Simulation summary

Compound & Space group & Case & Method & Result \\
\hline
monoclinic Sc$_3$InAlN$_5$ & Cm & - & DFT (r2SCAN) & a-axis length 9.949 angstrom; lattice constant b 4.495 angstrom; cell length c 7.003 angstrom \\
monoclinic CdSbS$_2$Br & C2/m & Bi replacing Cd (next to 4 Br and 2 S), substitution level 1/6 & DFT (r2SCAN) & a-axis length 13.01 angstrom; lattice constant b 4.055 angstrom; cell length c 9.936 angstrom; average distance from the impurity site to the 6 nearest atoms 2.848 angstrom; atomic volume change ΔΩ/Ω$_0$ 3.523 % \\